First-principles data

formula; space group; functional; remark; energy of formation [eV/atom]
Sc6RuGe2; P-62m; HSE06 hybrid DFT; doubtful: it includes the strain energy of another functional's geometry; -0.73
Hf3GeN2; #194; r2SCAN meta-GGA; -; -1.42